[r2SCAN ΔSCF on r2SCAN+rVV10 geometries] α-cristobalite SiO2(101) with 4.9 single silanols per nm², surface O atom (bonded to H and Si, and to Hf of the adsorbate; level with the adsorbate-free surface's top heavy atom) beside the adsorbed product of the step O-HfCl3* + H2O → O-HfCl2(OH)* + HCl (earlier: HfCl4 binds at O-H and loses Cl as HCl), coverage 0.61 per nm² (remark: its lab check passed, but had no case like this; the product may have lower forms): O 1s core-level binding energy (CLBE, from the surface's pre-adsorption vacuum level, aligned to one measured peak) = 539.78 eV, oxygen 1s core-electron binding energy shift (ΔCEBE) from the same level in the substrate = 1.81 eV, initial-state contribution to the substrate-referenced oxygen 1s binding-energy shift = 1.56 eV, ΔBE_final(O 1s) vs. substrate peak = 0.25 eV
[PBEsol ΔSCF on r2SCAN+rVV10 geometries] surface-fluorinated (-111)-oriented monoclinic HfO2 (fluorine areal density 18.3 nm⁻²), O atom (bonded to Ru, and to Hf of the surface) of intact adsorbed RuO4, coverage 0.76 per nm² (remark: its lab check passed, but had no case like this; the surface is metastable, as it has a lower form; a bond of the surface opens; less sure, as electrons probably drifted into a level that the hole pulls down): O 1s core-level binding energy (CLBE, from the surface's pre-adsorption vacuum level, aligned to one measured peak) = 539.09 eV, oxygen 1s core-electron binding energy shift (ΔCEBE) from the same level in the substrate = 1.26 eV
[HSE06 ΔSCF on r2SCAN+rVV10 geometries] hydroxylated (0001) surface of α-Al2O3 with a bridging OH density of 15.3 nm⁻², surface O atom (bonded to H and 2 Al, and to Hf of the adsorbate; donating 2 H bonds to O; level with the adsorbate-free surface's top heavy atom; O-Al 1.91 to 2.02 Å, O-adsorbate Hf 2.18 Å) beside the adsorbed product of the step O-H* + HfI4 → O-HfI3* + HI, coverage 0.73 per nm² (remark: its lab check passed, but had no case like this; the product may have lower forms): O 1s core-level binding energy (CLBE, from the surface's pre-adsorption vacuum level, aligned to one measured peak) = 536.23 eV, oxygen 1s core-electron binding energy shift (ΔCEBE) from the same level in the substrate = 2.07 eV